Zinc at the gallium position neighboring scandium at the gallium position in wurtzite GaN (P6₃mc) (charge 0, spin 1/2, about Cs symmetry, nucleus: N with 2 Ga at 1.91 Å, 1 Zn at 1.97 Å and 1 Sc at 2.06 Å, 3.25 Å from the atom with the most spin) was studied in PBEsol on HSE06 geometries, where its ¹⁴N Fermi contact hyperfine constant equals 1.57 MHz, its ¹⁴N dipolar HFCC A_dip (A∥ = A_iso + 2A_dip) equals 3.23 MHz, its e²Qq/h (¹⁴N) equals -1.35 MHz and its Voronoi atomic spin population ρ equals 0.065 electrons.
Ca on Al's site next to Zn on Al's site in wurtzite AlN (P63mc) (charge -1, spin 1/2, about Cs symmetry, nucleus: N with 2 Al at 1.85 to 1.86 Å, 1 Zn at 2.03 Å and 1 Ca at 2.19 Å, with the most spin) was studied in DD-PBE0 on HSE06 geometries, where its ¹⁴N Fermi contact hyperfine constant equals 23.0 MHz, its ¹⁴N dipolar HFCC A_dip (A∥ = A_iso + 2A_dip) equals 35.2 MHz, its e²Qq/h (¹⁴N) equals 5.16 MHz and its Voronoi atomic spin population ρ equals 0.742 electrons.
N on O's site next to interstitial Cu in monoclinic HfO2 (P21/c) (charge -1, spin 1/2, on the O site with 4 Hf at a mean 2.20 Å, about C1 symmetry, nucleus: N with 1 Cu at 2.11 Å and 4 Hf at 2.14 to 2.22 Å, part of the defect, 2.11 Å from the atom with the most spin) was studied in HSE06 hybrid DFT (remark: this charge is never the stable one), where its ¹⁴N Fermi contact hyperfine constant equals 0.51 MHz, its ¹⁴N dipolar HFCC A_dip (A∥ = A_iso + 2A_dip) equals 0.54 MHz, its e²Qq/h (¹⁴N) equals 1.15 MHz, its ηQ equals 0.34, its Voronoi atomic spin population ρ equals 0.010 electrons and its p-orbital spin population in the atom's PAW sphere equals 0.004 electrons.
Carbon at the nitrogen position neighboring carbon at the nitrogen position in c-BN (charge +1, spin 1/2, about C2v symmetry, nucleus: N with 4 B at 1.51 to 1.59 Å, 2.74 Å from the atom with the most spin, mean of 4 alike) was studied in DD-PBE0 on HSE06 geometries, where its ¹⁴N Fermi contact hyperfine constant equals 1.28 MHz, its ¹⁴N dipolar HFCC A_dip (A∥ = A_iso + 2A_dip) equals 1.38 MHz, its e²Qq/h (¹⁴N) equals 0.41 MHz and its Voronoi atomic spin population ρ equals 0.020 electrons.
Nitrogen at the oxygen position neighboring hafnium at the aluminum position in θ-Al₂O₃ (charge -1, spin 1/2, on the Al site with 6 O at a mean 1.93 Å and the O site with 4 Al at a mean 1.93 Å, about Cs symmetry, nucleus: N with 3 Al at 1.80 to 1.95 Å and 1 Hf at 2.02 Å, part of the defect, 2.02 Å from the atom with the most spin) was studied in HSE06 hybrid DFT, where its ¹⁴N Fermi contact hyperfine constant equals 0.71 MHz, its ¹⁴N dipolar HFCC A_dip (A∥ = A_iso + 2A_dip) equals 0.27 MHz, its e²Qq/h (¹⁴N) equals -1.43 MHz, its ηQ equals 0.06, its Voronoi atomic spin population ρ equals 0.000 electrons and its p-orbital spin population in the atom's PAW sphere equals -0.004 electrons.
Nitrogen on the oxygen site neighboring boron at the silicon position in sinoite (Si₂N₂O) (charge 0, spin 1, about C1 symmetry, nucleus: N with 1 B at 1.56 Å and 2 Si at 1.73 Å, 2.45 Å from the atom with the most spin) was studied in r2SCAN on HSE06 geometries (remark: in a test radical the isotropic part was over 25% off the all-electron value), where its ¹⁴N Fermi contact hyperfine constant equals 9.90 MHz and its ¹⁴N dipolar HFCC A_dip (A∥ = A_iso + 2A_dip) equals 3.82 MHz.